DFT results

Within PBEsol, the (11-20) surface of Hf3Co2NiSi3 in P3m1 (5.9 Å film) is found to have a surface energy per unit area of 2.0 J/m2.

the HgS3Zn2 (11-20) surface in #156 (9.7 Å thick film) was studied in r²SCAN+SOC (remark: doubtful: it includes the strain energy of another functional's geometry), where its surface energy per unit area equals 0.4 J/m2.

the sodium chromate (100) surface in #121 (11.0 Å thick film) was studied in r2SCAN, where its surface energy per unit area equals 0.3 J/m2.

the Rh2Ta (010) surface in #65 (17.9 Å thick film) was studied in PBEsol, where its surface energy per unit area equals 3.0 J/m2.

the BiCuO2 (010) surface in #12 (3.6 Å thick film) was studied in r2SCAN, where its surface energy per unit area equals 0.3 J/m2.

Within PBEsol, the AtC2Ca2 (010) surface in #15 (4.2 Å thick film) is found to have a surface energy per unit area of 0.6 J/m2.

Within r2SCAN, the (001) face of rubidium tetrachlorochromate(II) in #139 (7.9 Å thick film) is found to have a surface energy per unit area of 0.1 J/m2.

the Mo2O6V (001) surface in #136 (4.2 Å thick film) was studied in PBEsol (remark: doubtful), where its surface energy per unit area equals 1.8 J/m2.

the FeGa3Mg2 (10-10) surface in #194 (4.5 Å thick film) was studied in HSE03 (remark: doubtful: it includes the strain energy of another functional's geometry), where its surface energy per unit area equals 0.7 J/m2.

the AlLa2Si (010) surface in #26 (18.2 Å thick film) was studied in LDA (remark: doubtful: it includes the strain energy of another functional's geometry), where its surface energy per unit area equals 1.2 J/m2.

The (11-20) surface of B5PAs3Sb in R3m (6.8 Å film) was studied in PET-OMat-S (machine-learned potential), where its surface energy per unit area equals 1.3 J/m2.

The (110) surface of IrCo2Al in P4/mmm (3.7 Å film) was studied in r²SCAN+rVV10, where its surface energy per unit area equals 2.3 J/m2.

the Fe2Hf3Si4 (010) surface in #12 (5.8 Å thick film) was studied in HSE06 (remark: doubtful: it includes the strain energy of another functional's geometry), where its surface energy per unit area equals 1.5 J/m2.

the Cu5Pt4 (001) surface in #139 (3.8 Å thick film) was studied in HSE06 (remark: doubtful: it includes the strain energy of another functional's geometry), where its surface energy per unit area equals 1.8 J/m2.

Within AM05, the BiNbZr2 (110) surface in #123 (10.4 Å thick film) (remark: doubtful: it includes the strain energy of another functional's geometry) is found to have a surface energy per unit area of 1.4 J/m2.

Within HSE06, the Au2CsF7 (001) surface in #15 (9.4 Å thick film) is found to have a surface energy per unit area of 0.1 J/m2.